First-principles data

PdCo<sub>3</sub>C in Pm-3m was studied in r2SCAN, where its DOS near E<sub>F</sub> (about ±0.2 eV) equals 0.546 states/eV per atom, its spin polarization around the Fermi energy equals -57.35 % and its maximum spin magnetic moment on a single atom equals 1.792 μB.
Within optB86b-vdW, Hf2SnS2Se4 in P3m1 (-3% biaxial strain in the (0001) plane) is found to have a cell volume per atom of 23.3 Å³ per atom.
Within PBEsol, wurtzite GaP (+1.5% (10-10) biaxial strain, out-of-plane dimension fixed) is found to have an E<sub>strain</sub> of 5.742 meV per atom and a mean in-plane normal stress in the tension-positive convention of 2.951 GPa.
zinc-blende ZnS in F-43m (+1.6% biaxial strain in the (110) plane, other dimensions held) was studied in PET-MAD-S 1.6 (machine-learned potential), where its E<sub>strain</sub> equals 5.409 meV per atom and its mean in-plane normal stress in the tension-positive convention equals 2.668 GPa.
Within PBEsol+DMFT, TaFe2Ga in Fm-3m is found to have a theoretical VBM–CBM gap of 0.00 eV.
Within PBEsol, Al<sub>2</sub>Ga<sub>2</sub>In<sub>3</sub>Sb<sub>7</sub> in R3m is found to have an enthalpy of formation of -0.08 eV per atom.
SnZrCl6 in R-3 (+0.8% uniaxial strain along [0001]) was studied in HSE06, where its average strain perpendicular to the loading direction equals -0.296 %.
CoSe in P63/mmc was studied in PBEsol (remark: without LO-TO splitting), where its highest phonon wavenumber at q = 0 (without LO–TO splitting) equals 252 cm^-1.
Within optB88-vdW, Au4AgSn3 in Pmm2 (remark: doubtful: it relaxed to a cell whose proportions differ from the given one's by over 8%) is found to have a cell volume per atom of 23.3 Å³ per atom.
Within HISS+SOC, Cu<sub>3</sub>Ir in P-6m2 is found to have a DOS near E<sub>F</sub> (about ±0.2 eV) of 0.378 states/eV per atom.
Within SevenNet-0 (machine-learned potential), AgLi<sub>2</sub>PSe<sub>4</sub> in I-42m is found to have an enthalpy of formation of -0.55 eV per atom.
Within PET-OMat-S+D3(BJ) (machine-learned potential), ordered In0.75Ga0.25Te0.25Se0.25S0.5 in #8 is found to have an enthalpy of formation of -0.50 eV per atom.
Ge<sub>2</sub>Sn in P4/nmm was studied in PBEsol, where its cell volume per atom equals 21.6 Å³ per atom.
Within PET-OMAD-S (machine-learned potential), Li4OI2 in I4/mmm is found to have a C<sub>44</sub> of 32.29 GPa, a Hill-averaged Poisson ratio of 0.164, a longitudinal sound velocity v<sub>l</sub> (polycrystalline) of 3.872 km/s, a shear sound speed (polycrystalline) of 2.454 km/s and a Debye temperature Θ<sub>D</sub> from the average sound velocity of 307.7 K.
Within WC, Ta3Nb2Bi in Cmmm is found to have a DOS near E<sub>F</sub> (about ±0.4 eV) of 0.741 states/eV per atom and a mixing energy relative to Nb<sub>5</sub>Bi and Ta<sub>5</sub>Bi in the Cmmm structure of 14.79 meV per atom.
Within PBEsol+DMFT, V3S2 in I4/mmm is found to have a largest paramagnetic-state d-shell local moment at long times of 0.200 μB, a maximum instantaneous local moment of a d shell of 1.853 μB and a quasiparticle mass enhancement of 1.272.
Within SG4, K<sub>3</sub>F<sub>2</sub>Br in Immm (ε_[100] = +1.5%, uniaxial) is found to have a theoretical minimum vertical band gap of 4.719 eV.
MoAu3Zn2 in P4/mmm was studied in r2SCAN, where its cell volume per atom equals 15.8 Å³ per atom.
Li2TlPO4 in I-42m (-1.5% uniaxial strain along [100]) was studied in LDA+SOC, where its cell volume per atom equals 11.8 Å³ per atom.
Within LDA, ScLiRb<sub>2</sub>F<sub>6</sub> in Fm-3m is found to have an enthalpy of formation of -3.56 eV per atom.
Mg5Se2Te3 in I-4m2 (on the lattice of Mg5S2Te3) was studied in r2SCAN, where its theoretical VBM–CBM gap equals 3.13 eV.
Within PET-OMAD-S (machine-learned potential), Ba<sub>4</sub>AsTe<sub>2</sub>I in I4/mmm is found to have a cell volume per atom of 41.1 Å³ per atom.
Al<sub>2</sub>Ga<sub>2</sub>La in Fmmm was studied in LDA, where its cell volume per atom equals 19.3 Å³ per atom.
W<sub>3</sub>Ta<sub>2</sub>HfC<sub>6</sub> in P4mm was studied in PBEsol, where its DOS near E<sub>F</sub> (about ±0.4 eV) equals 0.386 states/eV per atom, its Hill-averaged shear modulus G<sub>H</sub> equals 202.0 GPa, its Hill Young's modulus E<sub>H</sub> equals 508.0 GPa, its C<sub>11</sub> equals 618.7 GPa, its C<sub>12</sub> equals 300.6 GPa and its C<sub>13</sub> equals 125.9 GPa.
Within LDA, Cs<sub>2</sub>SiH<sub>6</sub> in Fm-3m is found to have a cell volume per atom of 15.3 Å³ per atom.
Within optPBE-vdW, Ti<sub>4</sub>Sc<sub>2</sub>C<sub>3</sub> in C2/m is found to have a DOS near E<sub>F</sub> (about ±0.2 eV) of 0.686 states/eV per atom.
In3Al in Cmmm was studied in optPBE-vdW, where its lowest zone-centre optic mode frequency (negative when imaginary) equals -33.43 cm^-1.
Bi<sub>2</sub>SrS<sub>4</sub> in Cmcm was studied in PBEsol (remark: without LO-TO splitting), where its highest phonon wavenumber at q = 0 (without LO–TO splitting) equals 294 cm^-1.
Ga<sub>3</sub>BP<sub>3</sub>Bi in Amm2 was studied in PBEsol, where its cell volume per atom equals 20.1 Å³ per atom.
Within PET-OMat-S (machine-learned potential), BiLi<sub>2</sub>Rb<sub>4</sub>Sb in Amm2 (ε_[001] = -1.5%, uniaxial) is found to have a cell volume per atom of 41.3 Å³ per atom.
Within HSE06, Au<sub>2</sub>Zr in I4/mmm (lattice parameters set to NbAu<sub>2</sub> values) is found to have a theoretical VBM–CBM gap of 0.00 eV.
Within r2SCAN, Mg2Cd2Se3S in P1 is found to have a ⟨ε<sub>∞</sub>⟩ of 5.312 and a n<sub>avg</sub> (long-wavelength limit, mean over directions) of 2.305.